{"formula": "TlCuSe (thallium copper selenide)", "sg": "P4/nmm", "xc": "optB88-vdW", "remark": "doubtful: it relaxed to a cell whose proportions differ from the given one's by over 8%", "lowest optical-branch frequency at the BZ center (negative for an imaginary mode) [cm^-1]": -30.72}
{"formula": "KAg2TlSe2", "sg": "P-3m1", "xc": "GAM", "lowest optical-branch frequency at the BZ center (negative for an imaginary mode) [cm^-1]": 23.02}
{"formula": "In5CuSe6S2", "sg": "R3m", "xc": "PET-MAD-S 1.6 (machine-learned potential)", "lowest optical-branch frequency at the BZ center (negative for an imaginary mode) [cm^-1]": 43.78}
{"formula": "Mn-Pt-Co-Sn compound MnPtCoSn", "sg": "F-43m", "xc": "DFT-PBEsol", "lowest optical-branch frequency at the BZ center (negative for an imaginary mode) [cm^-1]": 131.9}
{"formula": "Y-Pt-Sn compound YPtSn", "sg": "F-43m", "xc": "DFT-HSE06", "lowest optical-branch frequency at the BZ center (negative for an imaginary mode) [cm^-1]": 100.4}
{"formula": "Fe-Ir-Pt-Ga compound FeIrPtGa", "sg": "F-43m", "xc": "DFT-PBEsol", "lowest optical-branch frequency at the BZ center (negative for an imaginary mode) [cm^-1]": 67.68}
{"formula": "Cs2Hg2S3 (cesium mercury sulfide)", "sg": "C2/m", "xc": "PET-OMAD-S (machine-learned potential)", "lowest optical-branch frequency at the BZ center (negative for an imaginary mode) [cm^-1]": -32.83}
{"formula": "ScInAl2O6 (scandium indium aluminum oxide)", "sg": "Cm", "xc": "SevenNet-0 (machine-learned potential)", "lowest optical-branch frequency at the BZ center (negative for an imaginary mode) [cm^-1]": 36.72}
{"formula": "SnS2 (tin sulfide)", "case": "nanosheet, both in-plane lattice constants changed by -1.2%", "xc": "DFT-r2SCAN", "lowest optical-branch frequency at the BZ center (negative for an imaginary mode) [cm^-1]": 200.2}
{"formula": "MgAuSb (magnesium gold antimonide)", "sg": "F-43m", "case": "+2% biaxial strain parallel to (001)", "xc": "DFT-PBEsol", "lowest optical-branch frequency at the BZ center (negative for an imaginary mode) [cm^-1]": 117.0}
{"formula": "C16H22Br6F2As2Sn", "sg": "P-1", "xc": "rVV10", "lowest optical-branch frequency at the BZ center (negative for an imaginary mode) [cm^-1]": 26.72}
{"formula": "CdCN2", "sg": "I-42d", "xc": "DFT-PBEsol", "lowest optical-branch frequency at the BZ center (negative for an imaginary mode) [cm^-1]": 28.66, "mean electronic dielectric constant ε∞": 3.479, "directionally averaged long-wavelength refractive index": 1.865, "signed birefringence (nε − nω)": 0.413}
{"formula": "Sr4Sb2O", "sg": "I4mm", "xc": "vdW-DF2", "lowest optical-branch frequency at the BZ center (negative for an imaginary mode) [cm^-1]": 46.90}
{"formula": "Cu3BrI2", "sg": "Imm2", "xc": "DFT-r2SCAN", "lowest optical-branch frequency at the BZ center (negative for an imaginary mode) [cm^-1]": 41.28}
{"formula": "K2TaNbO6 (potassium tantalum niobium oxide)", "sg": "Cm", "xc": "DFT-r2SCAN", "lowest optical-branch frequency at the BZ center (negative for an imaginary mode) [cm^-1]": 82.93, "mean electronic dielectric constant ε∞": 4.893, "directionally averaged long-wavelength refractive index": 2.212, "experiment": "KTa0.5Nb0.5O3 (alloy): refractive index = 2.275 (film, at 488 nm)"}
{"formula": "Ge4SSe2Te", "sg": "P4/mmm", "xc": "DFT-PBEsol", "lowest optical-branch frequency at the BZ center (negative for an imaginary mode) [cm^-1]": -116.1}